Computed values

formula & system & theory & remark & result \\
\hline
clean Ru(0001) surface & reaction Hf(NMe2)4 → Hf(NMe2)3* + NMe2* (Hf(NMe2)4 = tetrakis(dimethylamido)hafnium) at a full inhibitor layer of methanesulfonic acid (bound by MeSO3H → CH3SO3* + ½ H2; 5.7 per nm²), 1.57 nm² surface unit cell, gas-phase pressure of 10 Pa & transition-state theory on optB88-vdW//r²SCAN+rVV10 & not checked against measurements; a structure isn't fully relaxed; an inhibitor lifts off the surface, over an unknown barrier; from a constrained structure, not a true saddle; includes a rearrangement of the surface; the final products' energy is unknown; the inhibitors move aside, over an unknown barrier; with estimated vibrations & log10 of the net rate per site in s⁻¹ at 150 °C, for this reaction in the absence of competing ones -41.8; log10 of the net rate per site in s⁻¹ at 250 °C, for this reaction in the absence of competing ones -35.1; log10 of the net rate per site in s⁻¹ at 350 °C, for this reaction in the absence of competing ones -30.5 \\
amorphous SiO$_{2}$ surface bearing 4.1 OH groups per nm² & reaction O-H* + Hf(MeCp)2Me(OMe) → O-Hf(MeCp)2Me* + MeOH (Hf(MeCp)2Me(OMe) = methoxo(methyl)bis(methylcyclopentadienyl)hafnium) at a full inhibitor layer of acetic acid (bound by AcOH + OH* → C2H3O2* + H2O; 3.4 per nm²), less one molecule per cell,, 1.45 nm² surface unit cell, gas-phase pressure of 10 Pa & transition-state theory on optB88-vdW//r²SCAN+rVV10 & not checked against measurements; one patch of a glass that a learned potential made; the slab has a lower form; with estimated vibrations & log10 of the net rate per site in s⁻¹ at 150 °C, for this reaction in the absence of competing ones 0.4; log10 of the net rate per site in s⁻¹ at 250 °C, for this reaction in the absence of competing ones -0.2; log10 of the net rate per site in s⁻¹ at 350 °C, for this reaction in the absence of competing ones -0.8 \\
amorphous Al$_{2}$O$_{3}$ surface bearing 7.2 OH groups per nm² & reaction O-H* + MoOCl4 → O-MoOCl3* + HCl at a full inhibitor layer of acetylacetone (enol) (bound by Hacac + OH* → C5H7O2* + H2O; 3.6 per nm²), less one molecule per cell,, 1.11 nm² surface unit cell, gas-phase pressure of 10 Pa & transition-state theory on r²SCAN+rVV10 & not checked against measurements; from a constrained structure, not a true saddle; one patch of a glass that a learned potential made; the slab has a lower form; with estimated vibrations & log10 of the net rate per site in s⁻¹ at 250 °C, for this reaction in the absence of competing ones 4.1; log10 of the net rate per site in s⁻¹ at 400 °C, for this reaction in the absence of competing ones 3.8; log10 of the net rate per site in s⁻¹ at 550 °C, for this reaction in the absence of competing ones 3.2 \\
amorphous HfO$_{2}$ surface bearing 6.7 OH groups per nm² & reaction O-H* + HfCp(NMe2)3 → O-Hf(C5H5)(NMe2)2* + HNMe2 (HfCp(NMe2)3 = (cyclopentadienyl)tris(dimethylamido)hafnium) at a full inhibitor layer of hexafluoroacetylacetone (enol) (bound by Hhfac + OH* → C5HO2F6* + H2O; 2.5 per nm²), less one molecule per cell,, 1.19 nm² surface unit cell, gas-phase pressure of 10 Pa & transition-state theory on rev-vdW-DF2//r²SCAN+rVV10 & not checked against measurements; from a constrained structure, not a true saddle; one patch of a glass that a learned potential made; the reference layer relaxed to a lower form; with estimated vibrations & log10 of the net rate per site in s⁻¹ at 150 °C, for this reaction in the absence of competing ones -11.5; log10 of the net rate per site in s⁻¹ at 250 °C, for this reaction in the absence of competing ones -10.7; log10 of the net rate per site in s⁻¹ at 350 °C, for this reaction in the absence of competing ones -10.1 \\
clean Cu(111) surface & reaction RuCp2 → C10H9Ru* + H* (by C-H scission; RuCp2 = bis(cyclopentadienyl)ruthenium) at a full inhibitor layer of pyridine (bound by pyridine → C5H4N* + ½ H2; 4.7 per nm²), 1.48 nm² surface unit cell, gas-phase pressure of 10 Pa & transition-state theory on rev-vdW-DF2//r²SCAN+rVV10 & not checked against measurements; from a constrained structure, not a true saddle; the final products' energy is unknown; the inhibitors move aside, over an unknown barrier; with estimated vibrations & log10 of the net rate per site in s⁻¹ at 150 °C, for this reaction in the absence of competing ones -49.0; log10 of the net rate per site in s⁻¹ at 250 °C, for this reaction in the absence of competing ones -39.6; log10 of the net rate per site in s⁻¹ at 350 °C, for this reaction in the absence of competing ones -33.1 \\
clean W(110) surface & reaction Mo(MeCp)(CO)2(NO) → O* + C8H7MoNO2* (Mo(MeCp)(CO)2(NO) = dicarbonyl(methylcyclopentadienyl)(nitrosyl)molybdenum) at a full inhibitor layer of (dimethylamino)trimethylsilane (bound by SiMe3(NMe2) → SiC5H14N* + ½ H2; 2.0 per nm²), less one molecule per cell,, 1.48 nm² surface unit cell, gas-phase pressure of 10 Pa & transition-state theory on optB88-vdW//r²SCAN+rVV10 & not checked against measurements; an upper limit; with estimated vibrations & log10 of the net rate per site in s⁻¹ at 150 °C, for this reaction in the absence of competing ones 4.2; log10 of the net rate per site in s⁻¹ at 250 °C, for this reaction in the absence of competing ones 4.2; log10 of the net rate per site in s⁻¹ at 350 °C, for this reaction in the absence of competing ones 4.1 \\
amorphous Si$_{3}$N$_{4}$ surface with 4.3 NH$_{2}$ nm⁻² and 4.3 NH nm⁻² & reaction RuO4 → RuO4* (in which the surface's Si-N bond parts) at a full inhibitor layer of HCOOH (bound by HCOOH + NH2* → CHO2* + NH3; 4.3 per nm²), 1.16 nm² surface unit cell, gas-phase pressure of 10 Pa & transition-state theory on rev-vdW-DF2//r²SCAN+rVV10 & not checked against measurements; from a constrained structure, not a true saddle; its edge-sharing tetrahedra may be unusually reactive; one patch of a glass that a learned potential made; other bonds change too; the final products' energy is unknown; the slab has a lower form; with estimated vibrations & log10 of the net rate per site in s⁻¹ at 150 °C, for this reaction in the absence of competing ones -39.7; log10 of the net rate per site in s⁻¹ at 250 °C, for this reaction in the absence of competing ones -31.9; log10 of the net rate per site in s⁻¹ at 350 °C, for this reaction in the absence of competing ones -26.6 \\
clean TiN(100) & reaction MoCl5 → MoCl4* + Cl* at a full inhibitor layer of bis(dimethylamino)dimethylsilane (bound by SiMe2(NMe2)2 → SiC4H12N* + C2H6N*; 1.1 per nm²), 1.78 nm² surface unit cell, gas-phase pressure of 10 Pa & transition-state theory on optB88-vdW//r²SCAN+rVV10 & not checked against measurements; from a constrained structure, not a true saddle; other bonds change too; the product can fall back, so it assumes a further step that takes 1 s; with estimated vibrations & log10 of the net rate per site in s⁻¹ at 250 °C, for this reaction in the absence of competing ones 1.1; log10 of the net rate per site in s⁻¹ at 400 °C, for this reaction in the absence of competing ones 1.0; log10 of the net rate per site in s⁻¹ at 550 °C, for this reaction in the absence of competing ones 0.9 \\
bare Mo(110) & reaction MoO2Cl2 → MoO2Cl* + Cl* at a full inhibitor layer of butylphosphonic acid (bound by BuPO3H2 → PC4H10O3* + ½ H2; 5.9 per nm²), less one molecule per cell,, 1.54 nm² cell, gas at 10 Pa & transition-state theory on r²SCAN+rVV10 & not checked against measurements; from a constrained structure, not a true saddle; other bonds change too; the adsorbed precursor is ionized, so this holds only at about one per cell; the product can fall back, so it assumes a further step that takes 1 s; the reference layer relaxed to a lower form; the top may be a constrained point on the way into the layer; with estimated vibrations & log10 of the net rate per site in s⁻¹ at 250 °C, for this reaction in the absence of competing ones -3.7; log10 of the net rate per site in s⁻¹ at 400 °C, for this reaction in the absence of competing ones -3.1; log10 of the net rate per site in s⁻¹ at 550 °C, for this reaction in the absence of competing ones -4.1 \\